DFT results

optB86b-vdW predicts that the (001) surface of IrPtSi2 (P21/m) (12.2 Å film) has a work function Φ of 4.83 eV. DFT (LDA) predicts that Mg substituting for Sb in a sheet of GeBiSbSe4 (1 in 4) has a work function Φ of 5.43 eV. DFT-PBE predicts that the Ti₃CN₂(001) surface (I4/mmm) (film 6.4 angstroms in thickness) has a work function Φ of 2.93 eV. When ZrN (Fm-3m) is measured, the work function is 3.9 eV. DFT-PBE gives the rock-salt ZrN(001) surface (film 11.5 angstroms in thickness) a work function Φ of 2.34 eV. DFT (LDA) predicts that the VScGe₄(110) surface (F222) (film 6.6 angstroms in thickness) has a work function Φ of 4.59 eV. DFT-PBEsol predicts that the B2 AuMg(110) surface (film 4.6 angstroms in thickness) has a work function Φ of 3.98 eV. r2SCAN+rVV10 predicts that the (11-20) surface of AuAgAl (R3m) (4.4 Å film) has a work function Φ of 4.72 eV. DFT (r2SCAN) gives the V₂Nb₅(100) surface (C2/m) (film 13.9 angstroms in thickness) a work function Φ of 3.83 eV. DFT (r2SCAN) predicts that the Cu₂Ni(110) surface (Fm-3m) (film 7.5 angstroms in thickness) has a work function Φ of 4.78 eV. In experiments on K (bcc, Im-3m), the work function is 2.24 eV. revPBE gives the body-centered cubic K(111) surface (film 16.6 angstroms in thickness) a work function Φ of 0.82 eV. DFT-PBEsol predicts that the CuBa₂O₃(001) surface (Immm) (film 6.5 angstroms in thickness) has a work function Φ of 1.54 eV. DFT-PBE predicts that the PtIr(010) surface (Pmmn) (film 11.6 angstroms in thickness) has a work function Φ of 5.58 eV. DFT (LDA) gives the (010) surface of VW (Cmmm) (11.0 Å film) a work function Φ of 5.03 eV. PBE+D3(BJ) gives an atomically thin sheet of Nb₃Se₂S₄ (P1) (2 ML) a work function Φ of 5.86 eV. DFT (r2SCAN) predicts that a (100)-oriented slab of PtGe₂ (roughly 12 angstroms thick) has a work function Φ of 4.86 eV. DFT-PBE gives the TiZr₂N₃(001) surface (I4/mmm) (film 13.5 angstroms in thickness) a work function Φ of 2.19 eV.